Te<sub>2</sub>O<sub>2</sub>SeS (Pm, no. 6) by rVV10 (remark: doubtful: the cell and its end members may not have kept one structure) → mixing enthalpy with respect to P21/m TeOSe and P21/m TeOS 2.282 meV atom⁻¹